Calculated properties

(310) Fe5Co3 surface [Im-3m] by DFT-r2SCAN -> surface energy per unit area 2.91 J m-2
(112) Nb4CoSi surface [P4/mcc], spin-unpolarized by DFT-r2SCAN -> surface energy per unit area 2.60 J m-2
(001) Cs2AgNbTe4 surface [Fddd] by r2SCAN+rVV10 -> surface energy per unit area 0.17 J m-2
(102) Ag2InGaS4 surface [I-4] by DFT-r2SCAN -> surface energy per unit area 0.50 J m-2
Tl2ThTe3 [P21/m], (10-1) surface by r2SCAN+rVV10 -> surface energy per unit area 0.25 J m-2
(0001) Ta3MnFe8 surface [P3m1] by DFT-r2SCAN -> surface energy per unit area 2.61 J m-2
(110) ScRh16Pt7 surface [Cm] by DFT-r2SCAN -> surface energy per unit area 2.39 J m-2
Ba12Ga3O4 [Im-3], (111) surface by r2SCAN+rVV10 -> surface energy per unit area 0.56 J m-2
Sr2H2Te [I4/mmm], (001) surface by DFT-r2SCAN -> surface energy per unit area 0.58 J m-2
Zr6AlTe2 [P-62m], (10-10) surface by DFT-r2SCAN -> surface energy per unit area 1.16 J m-2
(221) BeGeAsP surface [Cc] by r2SCAN+rVV10 -> surface energy per unit area 1.23 J m-2
(11-20) La7Ti8MoSb8O48 surface [P312] by DFT-r2SCAN (remark: perhaps lowered by a distortion) -> surface energy per unit area 1.99 J m-2